DFT results

compound, symmetry, case, method, remark, result
stannite Ag2CdGeSe4, -, -, r2SCAN, -, average volume per atom 26.4 Å3/atom
Mn3ZnN, Pm-3m, -, PBEsol, -, ρ_calc 7.67 g cm⁻³; decomposition energy (negative if stable) 6 meV per atom; density of states at the Fermi level 0.68 per eV per atom
ordered Mg0.5Cd0.5SiP2, No. 82, -, DD-r2SCANH with spin-orbit coupling, -, computed band-gap energy 2.26 eV
ordered InAs0.25P0.75, No. 215, -, r2SCAN+rVV10, -, magnetic moment 0.00 Bohr magnetons per atom
Ag7Al3, No. 12, -, r2SCAN, -, formation enthalpy -0.03 eV atom⁻¹
Pr3SbTe2, No. 71, "wavelength: 633, thickness: 10", "PBEsol, for the best-conducting or the mean polarisation", above a zero of ε1 at 1.42 eV that is too damped to count, lowest plasmon resonance energy (max-conductivity or avg. polarization) 14.49 eV
MnFe4Ga, No. 2, -, r2SCAN+DMFT at 600 K with a fixed double counting, -, relative change in resistivity for a tenfold reduction in the assumed scattering rate 2 %; paramagnetic-state power factor at 600 K from dynamical mean-field theory 0.3 μW/(cm K²); paramagnetic DMFT electronic thermal conductivity at 600 K 10.6 W/m·K
HfTi2Sn, Cmcm, -, r2SCAN, -, "signed spin polarisation of the current (majority +, minority −) 0.00 %; minimum directional plasma frequency 1.14 eV; plasma frequency maximized over polarization directions 1.81 eV; resistivity × mean free path (ρλ) 47.6 10⁻¹⁶ Ω m²; ρλ along the best axis 36.5 10⁻¹⁶ Ω m²; resistivity × electron MFP, worst axis 76.2 10⁻¹⁶ Ω m²"
Zr2TiO6, P42/mnm, -, r2SCAN, -, average volume per atom 12.0 Å3/atom
Ca2VO3, No. 164, -, HSE06, -, computed band-gap energy 3.06 eV
Sr2Pd3Sn5, No. 72, -, r2SCAN, -, resistivity ρ at 300 K 38.8 micro-ohm cm
CTAS (CTAS), -, (21-31) face, r2SCAN, -, surface energy γ 1.40 J/m2